SrCrF6 (space group R-3m) was studied in rSCAN (remark: doubtful: it includes the strain energy of another functional's geometry), where its formation energy equals -3.3 eV per atom.

Within MS-PBEl, tetragonal RhFeTi4 (space group P4/mmm, #123) is found to have a formation energy of -0.5 eV per atom.

orthorhombic Ti2HfC (space group Cmmm, #65) was studied in DFT (PBEsol), where its formation energy equals -0.5 eV per atom.

HIrS2 (space group Pmn21) was studied in rev-vdW-DF2, where its formation energy equals -0.3 eV per atom.

Within PET-MAD-S 1.6 (machine-learned potential), rhombohedral Li4CaP2 (space group R-3m, #166) is found to have a formation energy of -1.0 eV per atom.

Within DFT-LDA, Ag2AuGaF6 (space group C2/m) is found to have a formation energy of -1.8 eV per atom.

LuCr4C4 (space group I4/m) was studied in DFT (r2SCAN), where its formation energy equals -0.2 eV per atom.

orthorhombic Ga2Fe3Re3 (space group Pmmm, #47) was studied in r²SCAN-L (remark: doubtful: it includes the strain energy of another functional's geometry), where its formation energy equals 0.1 eV per atom.

rhombohedral Hg4Pb3Se2Te5 (space group R3m, #160) was studied in SevenNet-0 (machine-learned potential), where its formation energy equals -0.3 eV per atom.

Within PET-MAD-S 1.6 (machine-learned potential), orthorhombic Ga3PdSr2 (space group Fmmm, #69) is found to have a formation energy of -0.6 eV per atom.

Within vdW-DF-cx, rhombohedral AlGaIn5Sb7 (space group R3m, #160) (remark: doubtful: it includes the strain energy of another functional's geometry) is found to have a formation energy of 0.0 eV per atom.

trigonal LiGeBiSe3 (space group P3m1, #156) (P3m1 ordering, 50% unlike pairs) was studied in hybrid DFT (HSE06), where its formation energy equals -0.6 eV per atom.